Task: estimate the r2SCAN meta-GGA result for a Ga atom (bonded to 4 O; 3.33 Å from the defect) at interstitial H (charge -1; as H on metal; nearest metals Ga at 1.6 Å, Ga at 2.1 Å, Zn at 3.3 Å, In at 3.3 Å and Ga at 3.3 Å) in non-crystalline InGaZnO₄ (remark: such values missed their lab check; a learned potential made the glass; usually not the lowest form at this charge).
Answer: C_Q(⁷¹Ga) 11.0 MHz and EFG tensor asymmetry 0.30

Task: estimate the r2SCAN meta-GGA result for a Ga atom (with a share of the trapped electrons; neighbours O at 1.88, 1.96 and 1.99 Å; nearest metal Ga at 2.41 Å; 1.9 Å from the defect) at an O vacancy holding one H (charge -1; as H on metal; the missing O was bonded to 3 Ga; nearest metals Ga at 1.7 Å, Ga at 1.9 Å, Ga at 2.3 Å, Ga at 3.4 Å and Ga at 3.6 Å) in non-crystalline Ga₂O₃ (remark: such values missed their lab check; a learned potential made the glass; metals trap two of the electrons, and in HSE06 such forms are almost never as stable as charge +1; the sign means little, as η is near 1).
Answer: C_Q(⁷¹Ga) -29.7 MHz and EFG tensor asymmetry 0.94

Q: What does r2SCAN meta-GGA give for a Ga atom (with a share of the trapped electrons; neighbours O at 1.84, 1.86 and 1.99 Å; nearest metal Ga at 2.47 Å; 1.64 Å from the defect) at an O vacancy (charge 0; the missing O was bonded to 3 Ga; nearest metals Ga at 1.6 Å, Ga at 1.6 Å, Ga at 2.4 Å, Ga at 3.2 Å and Zn at 3.4 Å) in amorphous indium gallium zinc oxide with an atomic ratio of In:Ga:Zn = 1:2:1 (remark: such values missed their lab check; a learned potential made the glass)?
A: The C_Q(⁷¹Ga) is 23.3 MHz and the EFG tensor asymmetry is 0.48.